Calculated properties

An In atom (neighbours O at 2.10, 2.14, 2.20, 2.28, 2.29 and 2.32 Å; nearest metal Zn at 3.01 Å; 3.93 Å from the defect) at an O vacancy (charge +1; the missing O was bonded to 1 In, 1 Ga and 2 Zn; nearest metals Ga at 1.9 Å, Zn at 2.3 Å, In at 2.4 Å, Zn at 2.4 Å and In at 3.6 Å) in glassy InGaZnO₄ was studied in r²SCAN (remark: not checked against measurements; a learned potential made the glass; it may ionize in a larger cell; this method's Ga and In couplings were 30 to 70% too small in two measured radicals; the isotropic part lacks core polarization; this form is never the stable one in HSE06), where its isotropic hyperfine constant A_iso of ¹¹⁵In equals 84.4 MHz, its principal ¹¹⁵In hyperfine coupling constant of least magnitude equals 82.4 MHz, its principal ¹¹⁵In hyperfine coupling constant of intermediate magnitude equals 82.7 MHz and its largest-magnitude principal value of the ¹¹⁵In hyperfine tensor equals 88.1 MHz. An In atom (neighbours O at 2.10, 2.11, 2.13, 2.15, 2.26 and 2.29 Å; nearest metal Zn at 2.81 Å; 4.74 Å from the defect) at an O vacancy (charge +1; the missing O was bonded to 1 In, 1 Ga and 2 Zn; nearest metals Zn at 1.9 Å, Zn at 1.9 Å, Ga at 2.0 Å, In at 2.4 Å and In at 3.3 Å) in amorphous InGaZnO_x (In/Ga/Zn molar ratio 2/3/1) was studied in LAK on r2SCAN geometries (remark: not checked against measurements; a learned potential made the glass; the structure isn't a minimum in HSE06; the isotropic part lacks core polarization; this form is never the stable one in HSE06), where its isotropic hyperfine constant A_iso of ¹¹⁵In equals 51.2 MHz, its principal ¹¹⁵In hyperfine coupling constant of least magnitude equals 49.0 MHz, its principal ¹¹⁵In hyperfine coupling constant of intermediate magnitude equals 49.3 MHz and its largest-magnitude principal value of the ¹¹⁵In hyperfine tensor equals 55.3 MHz. Within r²SCAN, an In atom (neighbours O at 2.10, 2.12, 2.13, 2.16, 2.23 and 2.42 Å; nearest metal In at 3.08 Å; 6.12 Å from the defect) at an O vacancy (charge +1; the missing O was bonded to 1 In and 2 Ga; nearest metals Ga at 1.7 Å, In at 1.9 Å, Ga at 2.3 Å, In at 2.7 Å and Ga at 3.5 Å) in indium gallium oxide (amorphous, 1 In per 2 Ga) (remark: not checked against measurements; a learned potential made the glass; this method's Ga and In couplings were 30 to 70% too small in two measured radicals; the isotropic part lacks core polarization; this form is never the stable one in HSE06) is found to have an isotropic hyperfine constant A_iso of ¹¹⁵In of 87.5 MHz, a principal ¹¹⁵In hyperfine coupling constant of least magnitude of 86.1 MHz, a principal ¹¹⁵In hyperfine coupling constant of intermediate magnitude of 86.1 MHz and a largest-magnitude principal value of the ¹¹⁵In hyperfine tensor of 90.2 MHz. Within HSE06 on r2SCAN geometries, an In atom (neighbours O at 2.00, 2.04, 2.23, 2.28, 2.45 and 2.47 Å; nearest metal Ga at 3.30 Å; 5.88 Å from the defect) at an O vacancy holding one H (charge 0; as H on metal; the missing O was bonded to 3 Ga; nearest metals Ga at 1.8 Å, Ga at 1.9 Å, Ga at 2.2 Å, Ga at 3.3 Å and In at 3.9 Å) in indium gallium oxide (amorphous, 1 In per 5 Ga) (remark: not checked against measurements; a learned potential made the glass; the structure isn't a minimum in HSE06; this method's Ga and In couplings were 30 to 70% too small in two measured radicals; the isotropic part lacks core polarization; this form is never the stable one in HSE06) is found to have an isotropic hyperfine constant A_iso of ¹¹⁵In of 76.7 MHz, a principal ¹¹⁵In hyperfine coupling constant of least magnitude of 75.4 MHz, a principal ¹¹⁵In hyperfine coupling constant of intermediate magnitude of 75.8 MHz and a largest-magnitude principal value of the ¹¹⁵In hyperfine tensor of 79.1 MHz. An In atom (neighbours O at 2.07, 2.16, 2.29 and 2.63 Å; nearest metal Zn at 3.20 Å; 2.04 Å from the defect) with the most spin in its sphere at an O vacancy (charge +1; the missing O was bonded to 1 In and 2 Zn; nearest metals In at 2.0 Å, Zn at 2.5 Å, Zn at 2.9 Å, Zn at 2.9 Å and Zn at 3.0 Å) in amorphous InGaZnO_x (In/Ga/Zn molar ratio 1/3/6) was studied in HSE06 on r2SCAN geometries (remark: not checked against measurements; a learned potential made the glass; it may ionize in a larger cell; this method's Ga and In couplings were 30 to 70% too small in two measured radicals; the isotropic part lacks core polarization; this form is never the stable one in HSE06), where its isotropic hyperfine constant A_iso of ¹¹⁵In equals 6214 MHz, its principal ¹¹⁵In hyperfine coupling constant of least magnitude equals 6134 MHz, its principal ¹¹⁵In hyperfine coupling constant of intermediate magnitude equals 6136 MHz and its largest-magnitude principal value of the ¹¹⁵In hyperfine tensor equals 6373 MHz. Within LAK on r2SCAN geometries, an In atom (neighbours O at 2.09, 2.11, 2.16, 2.20 and 2.21 Å; nearest metal In at 3.03 Å; 6.34 Å from the defect) at an O vacancy holding one H (charge 0; as H on metal; the missing O was bonded to 2 Ga and 1 Zn; nearest metals In at 1.9 Å, Zn at 2.2 Å, Ga at 2.7 Å, In at 3.0 Å and Ga at 3.1 Å) in amorphous InGaZnO_x (In/Ga/Zn molar ratio 1/1/2) (remark: not checked against measurements; a learned potential made the glass; it may ionize in a larger cell; the isotropic part lacks core polarization; this form is never the stable one in HSE06) is found to have an isotropic hyperfine constant A_iso of ¹¹⁵In of 48.6 MHz, a principal ¹¹⁵In hyperfine coupling constant of least magnitude of 48.1 MHz, a principal ¹¹⁵In hyperfine coupling constant of intermediate magnitude of 48.1 MHz and a largest-magnitude principal value of the ¹¹⁵In hyperfine tensor of 49.5 MHz. An In atom (neighbours O at 2.07, 2.15, 2.21, 2.23, 2.23 and 2.25 Å; nearest metal Zn at 3.02 Å; 4.19 Å from the defect) at interstitial H (charge 0; as H on metal; nearest metals Zn at 1.7 Å, Zn at 2.8 Å, Ga at 2.9 Å, In at 3.2 Å and In at 3.3 Å) in amorphous InGaZnO_x (In/Ga/Zn molar ratio 2/1/2) was studied in LAK on r2SCAN geometries (remark: a learned potential made the glass; the structure isn't a minimum in HSE06; the isotropic part lacks core polarization; this form is never the stable one in HSE06), where its isotropic hyperfine constant A_iso of ¹¹⁵In equals -29.1 MHz, its principal ¹¹⁵In hyperfine coupling constant of least magnitude equals -27.0 MHz, its principal ¹¹⁵In hyperfine coupling constant of intermediate magnitude equals -29.9 MHz and its largest-magnitude principal value of the ¹¹⁵In hyperfine tensor equals -30.3 MHz. An In atom (neighbours O at 2.07, 2.14, 2.28 and 2.29 Å; nearest metal In at 2.98 Å; 1.96 Å from the defect) with the most spin in its sphere at an O vacancy (charge +1; the missing O was bonded to 3 In and 1 Ga; nearest metals In at 2.0 Å, In at 2.2 Å, In at 2.3 Å, Ga at 2.9 Å and Zn at 3.2 Å) in amorphous InGaZnO_x (In/Ga/Zn molar ratio 3/1/2) was studied in r²SCAN (remark: not checked against measurements; a learned potential made the glass; this method's Ga and In couplings were 30 to 70% too small in two measured radicals; the isotropic part lacks core polarization; this form is never the stable one in HSE06), where its isotropic hyperfine constant A_iso of ¹¹⁵In equals 2495 MHz, its principal ¹¹⁵In hyperfine coupling constant of least magnitude equals 2430 MHz, its principal ¹¹⁵In hyperfine coupling constant of intermediate magnitude equals 2431 MHz and its largest-magnitude principal value of the ¹¹⁵In hyperfine tensor equals 2623 MHz. Within HSE06 on r2SCAN geometries, the metal with the most spin at an O vacancy (charge +1) in amorphous InGaZnO_x (In/Ga/Zn molar ratio 5/1/6) (remark: not checked against measurements; a learned potential made the glass; this method's Ga and In couplings were 30 to 70% too small in two measured radicals; the isotropic part lacks core polarization; such forms are almost never the stable ones; most sites may ionize in a larger cell) is found to have an isotropic ¹¹⁵In hyperfine coupling (mean over 10 sites where that is In) of 2954 MHz, a Fermi-contact term of the ¹¹⁵In hyperfine interaction (lowest value among 10 sites where that atom is In) of 1511 MHz, a maximum isotropic ¹¹⁵In hyperfine coupling constant among 10 sites where that atom is In of 4762 MHz, a scatter (1σ) of the isotropic ¹¹⁵In hyperfine coupling (over 10 sites where that is In) of 1016 MHz, an isotropic ¹¹⁵In hyperfine coupling (mean over the 3 sites where it's bonded to 3 O) of 3927 MHz and an isotropic ¹¹⁵In hyperfine coupling (mean over the 6 sites where it's bonded to 4 O) of 2408 MHz. Within HSE06 on r2SCAN geometries, an In atom (neighbours O at 2.05, 2.14, 2.16 and 2.25 Å; nearest metal In at 3.38 Å; 1.98 Å from the defect) at an O vacancy (charge +1; the missing O was bonded to 2 In and 1 Ga; nearest metals In at 1.9 Å, In at 2.0 Å, Ga at 2.8 Å, In at 3.2 Å and In at 4.0 Å) in amorphous InGaZnO_x (In/Ga/Zn molar ratio 4/1/1) (remark: not checked against measurements; a learned potential made the glass; it may ionize in a larger cell; this method's Ga and In couplings were 30 to 70% too small in two measured radicals; the isotropic part lacks core polarization; this form is never the stable one in HSE06) is found to have an isotropic hyperfine constant A_iso of ¹¹⁵In of 1617 MHz, a principal ¹¹⁵In hyperfine coupling constant of least magnitude of 1561 MHz, a principal ¹¹⁵In hyperfine coupling constant of intermediate magnitude of 1563 MHz and a largest-magnitude principal value of the ¹¹⁵In hyperfine tensor of 1726 MHz. An In atom (neighbours O at 2.04, 2.11, 2.13, 2.14 and 2.44 Å; nearest metal Zn at 3.06 Å; 2.52 Å from the defect) at an O vacancy (charge +1; the missing O was bonded to 2 In and 2 Zn; nearest metals In at 2.0 Å, Zn at 2.4 Å, In at 2.5 Å, Zn at 2.7 Å and Zn at 2.8 Å) in indium zinc oxide (amorphous, 1 In per 3 Zn) was studied in r²SCAN (remark: not checked against measurements; a learned potential made the glass; it may ionize in a larger cell; this method's Ga and In couplings were 30 to 70% too small in two measured radicals; the isotropic part lacks core polarization; this form is never the stable one in HSE06), where its isotropic hyperfine constant A_iso of ¹¹⁵In equals 191 MHz, its principal ¹¹⁵In hyperfine coupling constant of least magnitude equals 185 MHz, its principal ¹¹⁵In hyperfine coupling constant of intermediate magnitude equals 186 MHz and its largest-magnitude principal value of the ¹¹⁵In hyperfine tensor equals 202 MHz. An In atom (neighbours O at 2.10, 2.14, 2.16, 2.31, 2.37 and 2.38 Å; nearest metal In at 3.34 Å; 4.77 Å from the defect) at an O vacancy (charge +1; the missing O was bonded to 3 In and 1 Ga; nearest metals Ga at 1.7 Å, In at 2.2 Å, In at 2.5 Å, In at 2.9 Å and In at 3.4 Å) in amorphous In-Ga-Zn oxide (In:Ga:Zn = 3:1:1) was studied in HSE06 on r2SCAN geometries (remark: not checked against measurements; a learned potential made the glass; this method's Ga and In couplings were 30 to 70% too small in two measured radicals; the isotropic part lacks core polarization; this form is never the stable one in HSE06), where its isotropic hyperfine constant A_iso of ¹¹⁵In equals 56.0 MHz, its principal ¹¹⁵In hyperfine coupling constant of least magnitude equals 54.2 MHz, its principal ¹¹⁵In hyperfine coupling constant of intermediate magnitude equals 54.4 MHz and its largest-magnitude principal value of the ¹¹⁵In hyperfine tensor equals 59.5 MHz. Within HSE06 on r2SCAN geometries, an In atom (neighbours O at 2.04, 2.16, 2.16 and 2.17 Å; nearest metal Ga at 3.41 Å; 2.03 Å from the defect) at an O vacancy (charge +1; the missing O was bonded to 3 In; nearest metals In at 2.0 Å, In at 2.0 Å, In at 2.4 Å, Ga at 3.2 Å and In at 3.5 Å) in indium gallium oxide (amorphous, 1 In per 1 Ga) (remark: not checked against measurements; a learned potential made the glass; this method's Ga and In couplings were 30 to 70% too small in two measured radicals; the isotropic part lacks core polarization; this form is never the stable one in HSE06) is found to have an isotropic hyperfine constant A_iso of ¹¹⁵In of 1473 MHz, a principal ¹¹⁵In hyperfine coupling constant of least magnitude of 1437 MHz, a principal ¹¹⁵In hyperfine coupling constant of intermediate magnitude of 1443 MHz and a largest-magnitude principal value of the ¹¹⁵In hyperfine tensor of 1541 MHz. Within r²SCAN, an In atom (neighbours O at 2.13, 2.17, 2.25, 2.32 and 2.34 Å; nearest metal Ga at 3.08 Å; 2.16 Å from the defect) with the most spin in its sphere at an O vacancy (charge +1; the missing O was bonded to 1 In, 1 Ga and 1 Zn; nearest metals In at 2.2 Å, Ga at 2.5 Å, Zn at 2.6 Å, Zn at 2.7 Å and In at 3.4 Å) in amorphous InGaZnO_x (In/Ga/Zn molar ratio 3/2/1) (remark: not checked against measurements; a learned potential made the glass; it may ionize in a larger cell; this method's Ga and In couplings were 30 to 70% too small in two measured radicals; the isotropic part lacks core polarization; this form is never the stable one in HSE06) is found to have an isotropic hyperfine constant A_iso of ¹¹⁵In of 3406 MHz, a principal ¹¹⁵In hyperfine coupling constant of least magnitude of 3370 MHz, a principal ¹¹⁵In hyperfine coupling constant of intermediate magnitude of 3372 MHz and a largest-magnitude principal value of the ¹¹⁵In hyperfine tensor of 3475 MHz. Within LAK on r2SCAN geometries, an In atom (neighbours O at 2.08, 2.08, 2.09, 2.20 and 2.21 Å; nearest metal Zn at 3.02 Å; 4.16 Å from the defect) at an O vacancy (charge +1; the missing O was bonded to 2 Ga and 1 Zn; nearest metals Ga at 1.8 Å, Ga at 1.9 Å, Zn at 2.1 Å, Ga at 3.2 Å and In at 3.5 Å) in amorphous In-Ga-Zn oxide (In:Ga:Zn = 10:1:1) (remark: not checked against measurements; a learned potential made the glass; it may ionize in a larger cell; the isotropic part lacks core polarization; this form is never the stable one in HSE06) is found to have an isotropic hyperfine constant A_iso of ¹¹⁵In of 137 MHz, a principal ¹¹⁵In hyperfine coupling constant of least magnitude of 132 MHz, a principal ¹¹⁵In hyperfine coupling constant of intermediate magnitude of 132 MHz and a largest-magnitude principal value of the ¹¹⁵In hyperfine tensor of 146 MHz. Within r²SCAN, an In atom (neighbours O at 2.12, 2.14, 2.15, 2.32, 2.40 and 2.45 Å; nearest metal Zn at 2.94 Å; 4.39 Å from the defect) at an O vacancy (charge +1; the missing O was bonded to 3 In; nearest metals In at 2.0 Å, In at 2.1 Å, In at 2.9 Å, In at 3.2 Å and In at 3.7 Å) in amorphous In-Zn oxide (In:Zn = 2:1) (remark: not checked against measurements; a learned potential made the glass; it may ionize in a larger cell; this method's Ga and In couplings were 30 to 70% too small in two measured radicals; the isotropic part lacks core polarization; this form is never the stable one in HSE06) is found to have an isotropic hyperfine constant A_iso of ¹¹⁵In of 145 MHz, a principal ¹¹⁵In hyperfine coupling constant of least magnitude of 144 MHz, a principal ¹¹⁵In hyperfine coupling constant of intermediate magnitude of 144 MHz and a largest-magnitude principal value of the ¹¹⁵In hyperfine tensor of 147 MHz. Within r²SCAN, an In atom (neighbours O at 2.11, 2.18, 2.21, 2.21, 2.22 and 2.53 Å; nearest metal Zn at 2.91 Å; 3.64 Å from the defect) at an O vacancy holding one H (charge 0; as H on metal; the missing O was bonded to 2 In and 2 Zn; nearest metals In at 1.9 Å, In at 2.2 Å, Zn at 2.3 Å, Zn at 2.5 Å and In at 3.5 Å) in amorphous In-Ga-Zn oxide (In:Ga:Zn = 1:1:4) (remark: not checked against measurements; a learned potential made the glass; it may ionize in a larger cell; this method's Ga and In couplings were 30 to 70% too small in two measured radicals; the isotropic part lacks core polarization; this form is never the stable one in HSE06) is found to have an isotropic hyperfine constant A_iso of ¹¹⁵In of 43.3 MHz, a principal ¹¹⁵In hyperfine coupling constant of least magnitude of 41.9 MHz, a principal ¹¹⁵In hyperfine coupling constant of intermediate magnitude of 42.4 MHz and a largest-magnitude principal value of the ¹¹⁵In hyperfine tensor of 45.7 MHz. Within HSE06 on r2SCAN geometries, an In atom (neighbours O at 2.19, 2.20, 2.21, 2.21, 2.23 and 2.29 Å; nearest metal Zn at 3.25 Å; 3.28 Å from the defect) at interstitial H (charge 0; as H on metal; nearest metals Zn at 1.8 Å, Zn at 1.9 Å, In at 2.0 Å, Zn at 2.4 Å and Ga at 3.2 Å) in amorphous InGaZnO_x (In/Ga/Zn molar ratio 2/1/1) (remark: a learned potential made the glass; this method's Ga and In couplings were 30 to 70% too small in two measured radicals; the isotropic part lacks core polarization; this form is never the stable one in HSE06) is found to have an isotropic hyperfine constant A_iso of ¹¹⁵In of -35.6 MHz, a principal ¹¹⁵In hyperfine coupling constant of least magnitude of -34.9 MHz, a principal ¹¹⁵In hyperfine coupling constant of intermediate magnitude of -35.6 MHz and a largest-magnitude principal value of the ¹¹⁵In hyperfine tensor of -36.2 MHz. Within r²SCAN, an In atom (neighbours O at 2.05, 2.05, 2.14, 2.19 and 2.35 Å; nearest metal Zn at 2.84 Å; 4.97 Å from the defect) at an O vacancy holding one H (charge 0; as H on metal; the missing O was bonded to 1 In and 3 Zn; nearest metals In at 1.9 Å, Zn at 1.9 Å, In at 2.4 Å, In at 2.6 Å and Zn at 3.2 Å) in amorphous In-Zn oxide (In:Zn = 1:2) (remark: not checked against measurements; a learned potential made the glass; it may ionize in a larger cell; this method's Ga and In couplings were 30 to 70% too small in two measured radicals; the isotropic part lacks core polarization; this form is never the stable one in HSE06) is found to have an isotropic hyperfine constant A_iso of ¹¹⁵In of 38.7 MHz, a principal ¹¹⁵In hyperfine coupling constant of least magnitude of 37.0 MHz, a principal ¹¹⁵In hyperfine coupling constant of intermediate magnitude of 37.3 MHz and a largest-magnitude principal value of the ¹¹⁵In hyperfine tensor of 41.7 MHz. An In atom (neighbours O at 2.08, 2.12, 2.24, 2.26, 2.27 and 2.35 Å; nearest metal In at 2.89 Å; 5.55 Å from the defect) at an O vacancy holding one H (charge 0; as H on metal; the missing O was bonded to 2 In and 1 Zn; nearest metals In at 1.8 Å, Zn at 2.0 Å, In at 2.2 Å, In at 3.5 Å and Ga at 3.5 Å) in amorphous InGaZnO_x (In/Ga/Zn molar ratio 4/2/3) was studied in r²SCAN (remark: not checked against measurements; a learned potential made the glass; it may ionize in a larger cell; this method's Ga and In couplings were 30 to 70% too small in two measured radicals; the isotropic part lacks core polarization; this form is never the stable one in HSE06), where its isotropic hyperfine constant A_iso of ¹¹⁵In equals 68.4 MHz, its principal ¹¹⁵In hyperfine coupling constant of least magnitude equals 65.8 MHz, its principal ¹¹⁵In hyperfine coupling constant of intermediate magnitude equals 66.3 MHz and its largest-magnitude principal value of the ¹¹⁵In hyperfine tensor equals 73.1 MHz. An In atom (neighbours O at 2.03, 2.03, 2.04 and 2.09 Å; nearest metal Zn at 2.91 Å; 4.6 Å from the defect) at an O vacancy (charge +1; the missing O was bonded to 2 Ga and 1 Zn; nearest metals Ga at 1.9 Å, Ga at 1.9 Å, Zn at 2.8 Å, Ga at 3.2 Å and Ga at 3.3 Å) in amorphous InGaZnO_x (In/Ga/Zn molar ratio 1/3/2) was studied in HSE06 on r2SCAN geometries (remark: not checked against measurements; a learned potential made the glass; this method's Ga and In couplings were 30 to 70% too small in two measured radicals; the isotropic part lacks core polarization; this form is never the stable one in HSE06), where its isotropic hyperfine constant A_iso of ¹¹⁵In equals 40.3 MHz, its principal ¹¹⁵In hyperfine coupling constant of least magnitude equals 35.9 MHz, its principal ¹¹⁵In hyperfine coupling constant of intermediate magnitude equals 36.1 MHz and its largest-magnitude principal value of the ¹¹⁵In hyperfine tensor equals 48.8 MHz. An In atom (neighbours O at 2.03, 2.11, 2.14, 2.20 and 2.36 Å; nearest metal Ga at 3.15 Å; 2.75 Å from the defect) at an O vacancy (charge +1; the missing O was bonded to 3 In; nearest metals In at 2.0 Å, In at 2.2 Å, In at 2.8 Å, Ga at 3.3 Å and Ga at 3.9 Å) in amorphous InGaZnO_x (In/Ga/Zn molar ratio 1/2/1) was studied in r²SCAN (remark: not checked against measurements; a learned potential made the glass; this method's Ga and In couplings were 30 to 70% too small in two measured radicals; the isotropic part lacks core polarization; this form is never the stable one in HSE06), where its isotropic hyperfine constant A_iso of ¹¹⁵In equals 120 MHz, its principal ¹¹⁵In hyperfine coupling constant of least magnitude equals 119 MHz, its principal ¹¹⁵In hyperfine coupling constant of intermediate magnitude equals 120 MHz and its largest-magnitude principal value of the ¹¹⁵In hyperfine tensor equals 122 MHz. Within HSE06 on r2SCAN geometries, an In atom (neighbours O at 2.06, 2.14, 2.15, 2.22 and 2.24 Å; nearest metal Zn at 2.90 Å; 3.84 Å from the defect) at interstitial H (charge 0; as H on metal; nearest metals Zn at 1.8 Å, Zn at 1.8 Å, Zn at 2.9 Å, Zn at 3.1 Å and In at 3.6 Å) in indium zinc oxide (amorphous, 1 In per 1 Zn) (remark: a learned potential made the glass; this method's Ga and In couplings were 30 to 70% too small in two measured radicals; the isotropic part lacks core polarization; this form is never the stable one in HSE06) is found to have an isotropic hyperfine constant A_iso of ¹¹⁵In of -72.4 MHz, a principal ¹¹⁵In hyperfine coupling constant of least magnitude of -70.4 MHz, a principal ¹¹⁵In hyperfine coupling constant of intermediate magnitude of -72.7 MHz and a largest-magnitude principal value of the ¹¹⁵In hyperfine tensor of -73.9 MHz. Within r²SCAN, an In atom (neighbours O at 2.09, 2.13, 2.16, 2.19 and 2.24 Å; nearest metal Zn at 2.97 Å; 3.26 Å from the defect) at interstitial H (charge 0; as H on metal; nearest metals Zn at 1.6 Å, Zn at 1.8 Å, In at 2.7 Å, Zn at 2.9 Å and Zn at 2.9 Å) in amorphous In-Zn oxide (In:Zn = 1:5) (remark: a learned potential made the glass; the structure isn't a minimum in HSE06; this method's Ga and In couplings were 30 to 70% too small in two measured radicals; the isotropic part lacks core polarization; this form is never the stable one in HSE06) is found to have an isotropic hyperfine constant A_iso of ¹¹⁵In of -48.1 MHz, a principal ¹¹⁵In hyperfine coupling constant of least magnitude of -47.3 MHz, a principal ¹¹⁵In hyperfine coupling constant of intermediate magnitude of -48.2 MHz and a largest-magnitude principal value of the ¹¹⁵In hyperfine tensor of -48.7 MHz. An In atom (neighbours O at 2.07, 2.12, 2.15, 2.16 and 2.26 Å; nearest metal Zn at 3.14 Å; 6.0 Å from the defect) at an O vacancy holding one H (charge 0; as H on metal; the missing O was bonded to 1 In, 2 Ga and 1 Zn; nearest metals Ga at 1.8 Å, Zn at 2.1 Å, In at 2.3 Å, Ga at 2.5 Å and Ga at 3.5 Å) in amorphous InGaZnO_x (In/Ga/Zn molar ratio 1/4/1) was studied in LAK on r2SCAN geometries (remark: not checked against measurements; a learned potential made the glass; it may ionize in a larger cell; the isotropic part lacks core polarization; this form is never the stable one in HSE06), where its isotropic hyperfine constant A_iso of ¹¹⁵In equals 80.0 MHz, its principal ¹¹⁵In hyperfine coupling constant of least magnitude equals 80.0 MHz, its principal ¹¹⁵In hyperfine coupling constant of intermediate magnitude equals 80.0 MHz and its largest-magnitude principal value of the ¹¹⁵In hyperfine tensor equals 80.0 MHz.